DFT results

Task: estimate the r2SCAN result for Al3B5P5As3 (P3m1).
Answer: ΔEf -0.20 eV/atom

Q: What does r2SCAN give for AgBiTe2 (I-42d)?
A: The ΔEf is -0.07 eV/atom.

Task: estimate the r2SCAN result for the Ag-Pd-Zn compound AgPd2Zn (No. 123) (Cmmm starting structure).
Answer: ΔEf -0.32 eV/atom

Q: What does r2SCAN give for strontium vanadium cobalt phosphide (SrVCoP2) (No. 119) (remark: doubtful)?
A: The ΔEf is -0.92 eV/atom.

Task: estimate the PBEsol result for Ti2RuRhCo2Al2 (No. 115).
Answer: ΔEf -0.77 eV/atom

Q: What does r2SCAN+D3(BJ) give for NOFCl2 (No. 14)?
A: The ΔEf is -0.06 eV/atom.

Task: estimate the HSE06+D3(BJ) result for niobium zirconium selenide (Nb2ZrSe6) (No. 12).
Answer: ΔEf -1.08 eV/atom

Task: estimate the HSE06 result for PbZnS2O8 (No. 147).
Answer: ΔEf -1.56 eV/atom

Q: What does BEEF-vdW give for the Ru-Ni-Ag-Al compound Ru2NiAgAl6 (No. 38) (remark: doubtful: it includes the strain energy of another functional's geometry)?
A: The ΔEf is -0.45 eV/atom.

Task: estimate the PBEsol result for the Co-Fe compound CoFe (No. 12).
Answer: ΔEf 0.09 eV/atom

Q: What does PBEsol give for titanium niobium platinum silicide (TiNbPtSi3) (No. 38)?
A: The ΔEf is -0.56 eV/atom.

Task: estimate the rev-vdW-DF2 result for the Ag-Au-Cu-In compound AgAuCu3In (No. 164) (P-3m1 ordering, 0% unlike pairs) (remark: doubtful: it includes the strain energy of another functional's geometry).
Answer: ΔEf 0.02 eV/atom

Q: What does SCAN+rVV10 give for the Cd-Cu compound Cd5Cu (No. 47) (remark: doubtful: it includes the strain energy of another functional's geometry)?
A: The ΔEf is 0.05 eV/atom.

Q: What does SevenNet-l3i5 (machine-learned potential) give for LuTi3C3 (Cc)?
A: The ΔEf is -0.65 eV/atom.

Q: What does MACE-MPA-0 (machine-learned potential) give for Ti4MoGa (P4/mcc)?
A: The ΔEf is -0.04 eV/atom.

Q: What does LDA give for neptunium copper selenide (NpCuSe2) (No. 14)?
A: The ΔEf is -0.60 eV/atom.